A Zn atom (bonded to 4 O at 1.91 to 1.98 Å) in amorphous gallium zinc oxide with an atomic Ga:Zn ratio of 1:1 (defect-free, quenched sample 8) was studied in HSE06 on r²SCAN geometries (remark: such values missed their lab check; a learned potential made the glass), where its ⁶⁷Zn quadrupolar coupling constant C_Q equals 12.1 MHz.
the surface reaction Al(CH3)3I* → Al(CH3)2I* + CH3* on η2 CuAl(001) (Al/Cu termination, b < c < a setting) was studied in harmonic transition-state theory on optB88-vdW//rev-vdW-DF2 (remark: the same calculation in rev-vdW-DF2 missed its lab check on barriers), where its log10 of the rate constant of the forward reaction in s⁻¹ at 200 °C equals 9.9, its log10 of the rate constant of the forward reaction in s⁻¹ at 300 °C equals 10.5, its log10 of the rate constant of the forward reaction in s⁻¹ at 400 °C equals 10.9 and its log10 k_b (s⁻¹ per site, unit coverages) at 300 °C equals 3.9.
anatase TiO2 (I41/amd) with Zr on 6.25% of the Ti sites (1.8×10²¹ cm⁻³) (periodic array of neutral dopants, at the undoped r2SCAN lattice, no spin-orbit coupling) was studied in HSE06 on r²SCAN geometries (remark: not checked against measurements), where its energy shift of the top of the valence band on doping, with the cores of the host atoms lined up equals -0.031 eV, its unfolded spectral weight of the valence band maximum equals 98 %, its Zr character of the VBM equals 0.2 %, its doping-induced conduction band edge shift (aligned at the host cores) equals 0.027 eV, its band-unfolding weight of the CBM state equals 94 % and its fraction of the conduction band edge state on zirconium equals 1.0 %.
Within r²SCAN+rVV10//rev-vdW-DF2, the reaction Ni(tmeda)Cl2(g) + 5/3 Al(CH3)3(g) → NiAl(s) + 2/3 AlCl3(g) + tmeda(g) + 5/2 C2H4(g) + 5/2 H2(g) (tmeda: tetramethylethylenediamine) (remark: this method missed its lab check, putting depositions too far uphill) is found to have a ΔE_rxn (electronic) of 0.90 eV, a Δ_rG at 200 °C, p_i = 1 bar for every gas of -1.81 eV, a Δ_rG at 300 °C, p_i = 1 bar for every gas of -2.27 eV and a Δ_rG at 400 °C, p_i = 1 bar for every gas of -2.73 eV.
the gas-phase dissociation ZrPh(OMe)3 → Zr(OMe)3 + Ph was studied in B2GP-PLYP-D3(BJ)//ωB97X-D3(BJ) (remark: not checked against measurements), where its bond dissociation energy D_0 equals 3.63 eV.
The Zr-C pair (ZrAl–CAl) in α-Al2O3 [R-3c, No. 167] (charge +1, spin 1/2, about C3 symmetry) was studied in PBEsol on HSE06 geometries (remark: this charge is never the stable one), where its N↑ − N↓ summed over all Al atoms equals 0.05 electrons, its N↑ − N↓ summed over all C atoms equals 0.62 electrons, its N↑ − N↓ summed over all O atoms equals 0.32 electrons and its N↑ − N↓ summed over all Zr atoms equals 0.01 electrons.
Within LAK on r²SCAN geometries, an O atom (bonded to 3 In and 1 Ga; 3.44 Å from the defect) at interstitial H (charge -1; as a hydroxyl; nearest metals Ga at 2.4 Å, In at 2.5 Å, In at 2.6 Å, Ga at 3.1 Å and In at 3.2 Å) in amorphous In-Ga oxide (In:Ga = 1:1) (remark: such values missed their lab check; a learned potential made the glass; metals trap two of the electrons, and in HSE06 such forms are almost never as stable as charge +1; includes a lasting rearrangement of the glass) is found to have a C_Q(¹⁷O) of -2.16 MHz.
Within r²SCAN molecular dynamics, the recoil ejection of SiH from the surface of H-saturated 4H-SiC(0001) in which each topmost Si carries one H (kick 25° from the outward normal at a random open azimuth to the group SiH as a whole, which has 3 Si-C bonds to the surface and whose Si lies 1.49 Å below the highest atom, 0.98 nm² cell at 0 K, one trajectory after a recoil of 14.91 eV) is found to have a change in SiH height from 0 to 83.75 fs of 3.52 Å and a change in SiH height from 0 to 103.76 fs of 4.00 Å.
The band of the wag of NH2 bonded to Al (mixed with the torsion of NH3 bonded to Al; torsion of NH2 bonded to Al; the 4th highest in wavenumber of 4 such; 2 modes per cell) on AlN(0001) with Al on-top site coverages θ(NH2) = 0.75 and θ(NH3) = 0.25 (1.0 nm² cell) was studied in r²SCAN+rVV10 (remark: not checked against measurements; the slab has an unscreened polarization field), where its surface-normal component of the infrared intensity per cell equals 1.3 km/mol.
gaseous GaCl3(C2H4) (name: trichloro(ethylene)gallium) was studied in G0W0@ωB97X-D3(BJ)//ωB97X-D3(BJ) (remark: not checked against measurements), where its negative of the energy of occupied level 2 relative to vacuum, counted from the highest, degenerate levels grouped equals 11.5 eV, its negative of the energy of occupied level 3 relative to vacuum, counted from the highest, degenerate levels grouped equals 11.8 eV, its negative of the energy of occupied level 4 relative to vacuum, counted from the highest, degenerate levels grouped equals 13.2 eV, its negative of the energy of occupied level 5 relative to vacuum, counted from the highest, degenerate levels grouped equals 14.6 eV, its negative of the energy of occupied level 6 relative to vacuum, counted from the highest, degenerate levels grouped equals 16.1 eV and its negative of the energy of occupied level 7 relative to vacuum, counted from the highest, degenerate levels grouped equals 16.2 eV.
interstitial H near the Si3N4/Al0.25Ga0.75N interfaces on both polar faces (0.1 Å into the amorphous Si3N4 from interface 2, the N face, (000-1), of Al0.25Ga0.75N against Si3N4, bonded to 1 N at charge +1, bonded to 1 Si at charge -1) was studied in DFT (r2SCAN) (remark: one site in one model; one charge is only metastable; the H stays a proton, with its electrons on the stack's own atoms; the same calculation in HSE06 missed its lab check), where its thermodynamic charge transition level ε(+1/0) referenced to the Al0.25Ga0.75N valence band maximum equals 4.44 eV.
The removal of one surface atom as ZrH(g) on H-covered ZrN(100) at a coverage of 1.2 H atoms/nm², starting from the clean surface (0.84 nm² cell) was studied in rev-vdW-DF2//r²SCAN+rVV10 (remark: not checked against measurements; an upper bound), where its removal energy at the easiest site found, with any ligands taken from the surface equals 8.97 eV.
A C atom (bonded to 2 H and 2 C; one of 2 alike) of intact adsorbed BuOH on TiN(100) (clean surface) (coverage 0.86 per nm²) was studied in r²SCAN ΔSCF on r²SCAN+rVV10 geometries (remark: not checked against measurements), where its initial-state part of the C 1s shift (relative to C bonded to 2 H and 2 C in gaseous BuOH, a mean over 2 such atoms, after adding the adsorbate-free surface's work function) equals 0.61 eV.
Within harmonic transition-state theory on RPBE//rev-vdW-DF2, the reaction HfCpCl3* + SiH3* → HfCpCl2* + SiH3Cl* on Si-terminated HfSi(210) (axes b < c < a) is found to have a lg(k_f/s⁻¹) at 200 °C, site-normalised, unit coverages of 3.4, a lg(k_f/s⁻¹) at 300 °C, site-normalised, unit coverages of 5.0, a lg(k_f/s⁻¹) at 400 °C, site-normalised, unit coverages of 6.2 and a log10 k_b (s⁻¹ per site, unit coverages) at 300 °C of 3.6.
Within HSE06-D3(BJ)//r²SCAN+rVV10 with a ωB97M-V cluster correction, the etch step OH(g) → OH (on its neighbour Si and a further Si), with the surface's Si-Si parted (the first reaction of OH• near the Si-Si back bond of (*Si)2Si(OH)2; once the site has reacted with 1 H2O) on Si(111) with one H on each top Si atom (1.15 nm² cell) (remark: r2SCAN+rVV10 missed its lab check on barriers; a barrierless path may exist; a lower path may exist; another bond may react more easily; its electronic state is in doubt; semilocal DFT tends to lower or remove radicals' barriers) is found to have a reverse activation energy from an intermediate of 0.07 eV.
Within HSE06 on r²SCAN+rVV10 geometries, single-layer NbOCl2 with the NbOI2-type structure (at -1% biaxial strain, relaxed from a polar start) (remark: not checked against measurements) is found to have a S-point valence band edge referenced to the upper vacuum level of -6.787 eV and an E_C(Y) − E_vac,top of -4.998 eV.
Within harmonic transition-state theory on RPBE//rev-vdW-DF2, the reaction AlH(EtCp)* → AlH* + (EtCp)* on Al/Ir-terminated IrAl(110) (remark: an adsorbate's ring lies on the surface, and has nearly left its metal) is found to have a log10 of the rate constant of the forward reaction in s⁻¹ at 200 °C of 10.5, a log10 of the rate constant of the forward reaction in s⁻¹ at 300 °C of 11.0 and a log10 of the rate constant of the forward reaction in s⁻¹ at 400 °C of 11.4.
gaseous MoHF3 (name: trifluorohydridomolybdenum) was studied in binary-encounter-Bethe (BEB) theory on G0W0 levels//ωB97X-D3(BJ) (remark: not checked against measurements), where its peak electron-impact total ionization cross section (TICS) equals 8.60 Å² and its peak position of the electron-impact ionization cross section equals 102 eV.
the reaction H2* → 2 H* on Al-terminated Al3Ta(110) precovered with 3.6 N(CH3)2 per nm² (1.4 nm² cell) was studied in optB88-vdW//rev-vdW-DF2 (remark: not checked against measurements), where its ΔE_rxn (species adsorbed separately) equals -0.50 eV.
Substitutional Mn solute on the Zr site at the (0001) deformation fault (I2) in Zr [P63/mmc, No. 194] was studied in DFT (r2SCAN) (remark: this method missed its lab check), where its change in fault energy per 1% of sites, estimated for a dilute random solid solution equals -7.4 mJ/m².
gaseous MnCp(CO)(CNMe) (name: carbonyl(cyclopentadienyl)(methyl isocyanide)manganese) was studied in G0W0@ωB97X-D3(BJ)//ωB97X-D3(BJ) (remark: not checked against measurements; a ground state's spin is unsure), where its negative of the energy of occupied level 25 relative to vacuum, counted from the highest, degenerate levels grouped equals 30.0 eV and its negative of the energy of occupied level 26 relative to vacuum, counted from the highest, degenerate levels grouped equals 32.8 eV.
hafnium atom replacing platinum in a free-standing 1T-PtSe2 monolayer was studied in dielectric-dependent range-separated hybrid r²SCAN (remark: such values missed their lab check), where its (+1/0) defect level above the top of the valence band equals 0.22 eV, its (+1/0) defect level below the bottom of the conduction band equals 2.26 eV and its ε(+1/0) vs. vacuum equals -6.22 eV.
Within r²SCAN+rVV10//rev-vdW-DF2, the dissociation of SiI2* into SiI* and I* on Si-terminated hexagonal MoSi2(10-11) (remark: the same calculation in rev-vdW-DF2 missed its lab check) is found to have an apparent activation energy relative to the gas-phase reactant of -2.86 eV.
A C atom (in C8H24MoN4; bonded to 3 H and N; one of 8 alike) of reacted Mo(NMe2)4 (inserted into a surface Si-O bond) on non-crystalline SiO2 carrying 4.1 fluorine atoms per nm² of surface (coverage 0.69 per nm²) was studied in PBEsol ΔSCF on r²SCAN+rVV10 geometries (remark: not checked against measurements; one small patch, and a learned potential made the glass; the surface is metastable, as it has a lower form; other products may be lower), where its C 1s CLS vs. C bonded to 3 H and N in gaseous Mo[N(CH3)2]4 equals 0.03 eV.
Within transition-state theory on r²SCAN+rVV10 with PBEsol's prefactor, the Bi monomer at an A step (square microfacet) on Ru(0001) (remark: this method missed its lab check on barriers; the slab's magnetism may be an artefact) is found to have a rate constant k(25 °C) per path for hops along the step's lower edge of 13000 s⁻¹, a rate constant k(100 °C) per path for hops along the step's lower edge of 590000 s⁻¹, a rate constant k(250 °C) per path for hops along the step's lower edge of 4.5e+07 s⁻¹ and a rate constant k(400 °C) per path for hops along the step's lower edge of 5e+08 s⁻¹.
Within B3LYP-D4/C-PCM, the second transition state in the aqueous oxidation of the Si-Si bond of SiH-Si at a corner of a ten-atom cage cut from silicon and capped with H, as on a (111) face (a cluster model of silicon) by peracetic acid with HF (3 further explicit waters, etchant at 1 mol/L, its parts already together, multistep oxidation; at this point: Si-O forms, Si-Si breaks, O-O breaks and H transfer) is found to have a length of the Si–Si bond to the leaving group of 2.414 Å and an absolute value of the imaginary frequency of 402 1/cm.
Within DFT (PBEsol), a single Pd adatom at a B step (with a triangular microfacet) of Pd(111) (remark: the same calculation in r2SCAN+rVV10 missed its lab check on barriers; the program warned about an electronic state) is found to have a migration barrier on the upper terrace, by hopping of 0.123 eV, a hopping activation energy along the base of the step of 0.509 eV, a hopping barrier for interlayer transport down the step, measured from the upper-edge site of 0.696 eV, a Schwoebel barrier for hopping over the step edge (descent saddle less terrace saddle) of 0.586 eV, an E_a for step descent by exchange (initial state at the upper step edge) of 0.320 eV and a step-edge (Ehrlich–Schwoebel) barrier for interlayer exchange, descent saddle minus terrace saddle of 0.211 eV.
Within DFT (r2SCAN), the Si-Mg pair (SiHf–MgHf) in ordered Hf0.5Zr0.5O2 [Pc, No. 7] (polar orthorhombic phase, Hf and Zr in alternate (001) planes, charge -2, C1 symmetry, local vibrational mode: the highest of 3, mainly a stretch of O-Si) (remark: its lab check passed, but had no case like this) is found to have a change in harmonic wavenumber when the defect's silicon-28 atom is replaced by silicon-30 of -14.1 1/cm and a ¹⁶O → ¹⁸O isotope shift of the harmonic frequency for an O atom 1.60 Å from the defect Si atom of -25.6 1/cm.
Within r²SCAN+rVV10, the band of the C-H stretch of CH2 bonded to C and N (the lower in wavenumber of 2 such; one mode per cell) at the reacting site after the step Hf(NEtMe)4 → Hf(NEtMe)3* + NEtMe* on clean germanium (100) surface with p(2×2) dimer buckling (1.3 nm² cell) (remark: the product may have lower forms) is found to have an average length of the stretching bonds of 1.104 Å and a Cartesian harmonic force constant k coupling the two atoms along their bond of 26.4 eV/Å².
Within TASK, a single Si vacancy in the near-interface region of SiO2 on (111)-oriented Si (8.0 Å into the Si from interface 1, at a site bonded to 4 Si) (remark: one site in one model; the same calculation in HSE06 missed its lab check) is found to have an effective Hubbard correlation energy U of the defect at charge +1 of 0.22 eV.
supported Nb_6 cluster on bare β-phase Mo2N(001) (lowest form found, unreacted with the surface) was studied in DFT (PBEsol) (remark: the same calculation in r2SCAN+rVV10 missed its lab check; rests on an intact structure that is metastable against reacting with the surface; the program warned about an electronic state), where its mean adsorption energy per atom relative to free atoms (positive = exothermic) equals 6.89 eV.
the reaction SiH2Cl2* → SiH2Cl* + Cl* on Si-terminated CoSi2(111) precovered with 3.6 CO per nm² (1.12 nm² cell) was studied in harmonic transition-state theory on RPBE//rev-vdW-DF2 (remark: the reactant is unbound in this method, so this means little), where its log10 of the rate constant of the forward reaction in s⁻¹ at 200 °C equals 0.7, its log10 of the rate constant of the forward reaction in s⁻¹ at 300 °C equals 2.6 and its log10 of the rate constant of the forward reaction in s⁻¹ at 400 °C equals 4.0.